First-principles data

Crystal & Space group & System & Theory & Remark & Result \\
\hline
Sb$_2$AsTe & R$\bar{3}$m, no. 166 & with the lattice vectors of Bi$_2$AsTe & DFT (LDA) & doubtful & N(E) within ~0.2 eV of E$_F$ 0.650 states/eV per atom; average electron speed at the Fermi level 9.194 10⁵ m/s \\
NpNi2Si2 & I4/mmm & +2.25% biaxial strain in the (110) plane & DFT (r2SCAN) & doubtful: the result may have an error that comes from the set-up or the analysis & largest single-site spin moment (m$_{max}$) 3.551 μB \\
NaRhS$_2$ & R3m, no. 160 & - & DFT-PBEsol & without LO-TO splitting & maximum zone-center phonon frequency (no LO-TO splitting) 325 cm^-1 \\
Ba4Zn6TlCdSn8 & I-42m & - & PET-OMat-S (machine-learned potential) & without LO-TO splitting & maximum zone-center phonon frequency (no LO-TO splitting) 171 cm^-1 \\
MnRh$_2$Cd$_4$ & P4/mmm, no. 123 & with the lattice vectors of MnRh$_2$Ga$_4$ & DFT (r2SCAN) & - & average nearest-neighbor distance 2.553 Å; mean Cd-site bond distance (CN = 12) 2.780 Å \\
Mg$_2$HfPb & P4/mmm, no. 123 & - & hybrid DFT (HSE06) & - & calculated energy band gap 0.00 eV \\
Ag8CuBi3 & P3m1 & - & DFT-PBEsol & doubtful & N(E) within ~0.4 eV of E$_F$ 0.359 states/eV per atom \\
Y$_6$In$_3$O$_2$ & I4/mmm, no. 139 & +2.4% biaxial strain in (001), no Poisson relaxation & HISS & - & calculated energy band gap 0.00 eV \\
In$_2$B$_2$P$_3$As & P3m1, no. 156 & - & hybrid DFT (HSE06) & - & calculated energy band gap 0.00 eV \\
OsRuFe$_2$P$_4$ & Pm, no. 6 & - & PBEsol+DMFT & - & maximum PM-phase persistent d-shell moment 0.269 μB; largest instantaneous d-electron local moment 1.632 μB; QP mass enhancement 1.349 \\
AuHg$_5$ & P2$_1$/m, no. 11 & - & DFT (r2SCAN) & - & N(E) within ~0.4 eV of E$_F$ 0.293 states/eV per atom \\
ZrNbGaC & P$\bar{3}$m1, no. 164 & P3m1 ordered phase, 0% dissimilar pairs & DFT-PBEsol & - & N(E) within ~0.4 eV of E$_F$ 0.359 states/eV per atom; relative energy taking the P$\bar{6}$m2 atomic ordering with 33% unlike-species pairs as zero 17.55 meV per atom \\
PtZr$_2$Se$_3$Te$_2$S & Cm, no. 8 & - & rev-vdW-DF2 & - & ΔH$_f$ -0.91 eV per atom \\
Ag7Ge & Fm-3m & - & GFN1-xTB (tight binding) & - & min. optical phonon freq. at Γ (imag. as negative) 30.94 cm^-1 \\
W3S2Se4 & P3m1 & +1.5% uniaxial strain along [11-20] & r²SCAN+D3(BJ) & - & electron band mass 0.40 m_e \\
Ba$_3$Mn$_2$FeO$_9$ & P3m1, no. 156 & - & r²SCAN+rVV10 & doubtful: the smearing may have much effect on the result & magnetic moment 0.26 μ_B/atom \\
CoZr$_4$N$_5$ & I4/m, no. 87 & - & DFT (r2SCAN) & not the ground state & V/N 11.7 Å^3/atom \\
Cd$_2$HgZnS$_4$ & Pm, no. 6 & Pm ordered phase, 46% dissimilar pairs & DFT (r2SCAN) & - & cell length a 6.685 Å; unit-cell parameter b 4.060 Å; c lattice constant 7.077 Å; density 5.351 g/cm³; average nearest-neighbor distance 2.442 Å \\
RbKZnTe & F$\bar{4}$3m, no. 216 & with the lattice vectors of RbKHgTe & optB88-vdW & - & electron band mass 0.37 m_e \\
Na$_3$TeF & Pm$\bar{3}$m, no. 221 & +0.5% (001) biaxial strain & DFT (r2SCAN) & doubtful & harmonic mean of the directional hole effective masses 0.824 m_e \\
SbSeBr & P3m1 & P3m1 order with 25% unlike pairs & HSE06+D3(BJ) & doubtful: it includes the strain energy of another functional's geometry & relative energy vs. P63mc ordering 174.2 meV per atom \\
FePt$_2$Ni & P4/mmm, no. 123 & uniaxial strain ε = +0.5% along [100] & DFT-PBEsol & - & calculated energy band gap 0.00 eV \\
AuCuZn$_4$ & C2/m, no. 12 & - & DFT (LDA) & - & N(E) within ~0.2 eV of E$_F$ 0.211 states/eV per atom \\
Hf$_2$Ge$_2$TiO$_{10}$ & R3m, no. 160 & - & CHGNet 0.3.0 (machine-learned potential) & without LO-TO splitting & maximum zone-center phonon frequency (no LO-TO splitting) 633 cm^-1 \\